Simulation summary

r2SCAN+SOC predicts that a (010)-oriented surface of orthorhombic HgZnS2 (Pna2_1) (film 15.9 angstroms in thickness) has an E_vac − E_VBM of 6.0 eV.

r²SCAN predicts that a (11-20) film of BaAlSnH (about 11 Å thick (on the ordered crystal's own axes), with Cl for the outermost H) has an E_vac − E_VBM of 4.2 eV.